Simulation summary

| compound | space group | system | functional | V/N [Å³/atom] |
|---|---|---|---|---|
| VWTa$_2$ | P4/mmm | - | DFT (PBEsol) | 16 |
| Ca2Al4Se3S5 | P1 | - | PET-OMAD-S (machine-learned potential) | 22 |
| Ta5NbC6 | P-62m | - | DFT (PBEsol) | 12 |
| In$_5$N$_2$As$_3$ | R3m | P = 3 GPa | hybrid DFT (HSE06) | 22 |